At the r2SCAN ΔSCF on r2SCAN+rVV10 geometries level, a surface Ti atom (bonded to 5 N, and to Si of the adsorbate; level with the adsorbate-free surface's top heavy atom) beside the adsorbed product of the step SiH(NMe2)3 → SiH(NMe2)2* + NMe2* on clean TiN(100) surface (coverage 0.86 per nm²) (remark: its lab check passed, but had no case like this; the program warned about the relaxation's electronic state; its calibration, in a metal, may not carry over; the product may have lower forms) shows a Ti 2p3/2 core-level binding energy relative to EF (calibrated against one experimental peak) of 454.78 eV.